formula & space group & functional & remark & ΔE$_f$ [eV atom⁻¹] & lab value \\
\hline
orthorhombic Cd$_6$SeTe$_5$ & Pmm2 & PET-MAD-S 1.6 (machine-learned potential) & - & -0.61 & - \\
tetragonal LiSc$_2$AuO$_2$Te$_2$ & P-4m2 & r2SCAN & - & -2.00 & - \\
rhombohedral Li$_2$ReCl$_6$ & R-3 & PBEsol & doubtful: it includes the strain energy of another functional's geometry & -1.20 & - \\
NiPd2In3 & P-3m1 & SevenNet-0 (machine-learned potential) & - & -0.37 & - \\
Li4H2O2BrCl & Pm & SevenNet-l3i5 (machine-learned potential) & - & -1.58 & - \\
orthorhombic TaNb$_2$Mn$_3$Co$_3$Ga$_3$ & Imm2 & LDA & doubtful: it includes the strain energy of another functional's geometry & -0.30 & - \\
tetragonal BaAuZnGa$_2$ & I-4m2 & r2SCAN & - & -0.48 & - \\
monoclinic Ge$_4$Si$_3$C & Pm & MS-B86bl & doubtful: it includes the strain energy of another functional's geometry & 0.30 & - \\
NiS2 & Pnnm & RPA@r²SCAN & - & -0.38 & NiS2 (Pa-3): formation enthalpy = -140 kJ/mol, or -0.49 eV/atom (298 K) \\
zinc-blende beryllium monosulfide & - & RPA@r²SCAN & - & -1.40 & formation enthalpy = -56 kcal/mol (zincblende, 298.15 K, solution calorimetry) \\
monoclinic Li$_2$In$_2$Se$_3$Te & C2 & PBEsol & - & -0.77 & - \\
AgCuHgSiSe4 & I-4 & r2SCAN & - & -0.33 & - \\
orthorhombic MgCdZn$_2$Te$_4$ & Amm2 & r²SCAN+D3(BJ) & - & -0.64 & - \\
orthorhombic ZnZr$_3$N & Pmmm & MACE-MPA-0 (machine-learned potential) & - & -0.79 & - \\
hexagonal Co$_6$ZnGaPb$_4$ & P6/mmm & HSE06 & doubtful: the cell isn't fully relaxed & 0.07 & - \\
hexagonal LaNiAs & P6$_3$/mmc & vdW-DF-cx & - & -1.04 & - \\